According to SCAN+rVV10, the (110) facet of wolframite-type ferrous molybdate (10.7 Å thin film) (remark: doubtful) has a work function of 5.6 eV.
At the HSE06 hybrid DFT level, the (100) facet of Ta4Nb5 (I4/mmm, No. 139) (19.7 Å thin film) shows a work function of 3.5 eV.
At the WC level, the (0001) facet of CuZnAs (P-3m1, No. 164) (21.6 Å thin film) shows a work function of 5.1 eV.
According to DFT (PBEsol), the (110) facet of ScZrPtPd (F-43m, No. 216) (9.3 Å thin film) has a work function of 3.7 eV.
According to r²SCAN+rVV10, the (0001) facet of Au2Cu3 (R-3m, No. 166) (14.3 Å thin film) has a work function of 4.6 eV.
At the r2SCAN meta-GGA level, the (100) surface of Ti2WB2 (P4/mbm) (12.0 Å film) shows a work function of 3.9 eV.
At the r2SCAN meta-GGA level, the (100) facet of Pt5Al (C2/m, No. 12) (11.5 Å thin film) shows a work function of 5.4 eV.
According to HSE06 hybrid DFT, a (110) film of PdNi4 (about 9 Å thick ({100} on the underlying cubic axes), with Au for the outermost Pd) (remark: doubtful: the run may have ended in a false, metastable or unconverged electronic or spin state) has a work function of 4.6 eV.